First-principles data

Calculations on a-Al2O3/a-SiO2 interface with a nearby oxygen vacancy (a-Al2O3 side, 2.6 Å from interface 1, site with 3 Al nearest neighbors) with TASK (remark: one site in one model; a nearby site is lower; a lower state of another sort isn't counted; not converged with the cell's size; a lower structure may be missing; the same calculation in HSE06 missed its lab check) yield a thermodynamic transition level ε(+2/+1) relative to the valence band maximum of amorphous Al2O3 of 2.33 eV.